* β-Ni₂P₂O₇, neutral O vacancy defect (site 3 of 3), 33-atom cell, chemical potentials of the pure elements: DFT-r2SCAN (remark: not the ground state) defect formation energy 4.32 eV
* Ag₂CuIn₄(100) in C2/m, 11.9 Å thick film: HSE03 (remark: doubtful) work function φ 3.84 eV
* BaO3 in Aea2, (010) surface, 3.6 Å film: DFT-r2SCAN calculated VBM–CBM gap 3.33 eV
* VAu3 in Pmmn: TM density of states within about 0.4 eV of the Fermi energy 0.773 states/eV per atom, maximum local spin moment 2.066 Bohr magnetons